With PBEsol ΔSCF on r2SCAN+rVV10 geometries, we obtain for an N atom (in C6H19BHfN3O2; bonded to 2 C and Hf; one of 3 alike) of the adsorbed product of the step B-O-H* + Hf(NMe2)4 → B-O-Hf(NMe2)3* + HNMe2 (earlier: BCl3 binds at O-H and loses Cl as HCl, then H2O replaces the grafted group's Cl with OH, releasing HCl (twice)) on silanol-terminated SiO2 (α-cristobalite, (101) face) with 4.9 single ≡Si–OH sites per nm² (adsorbed at an areal density of 0.61/nm²) (remark: not checked against measurements; the product may have lower forms) a N 1s CLS vs. the N site with one Hf and 2 C as bonded neighbours in gas-phase TDMAHf of -0.02 eV.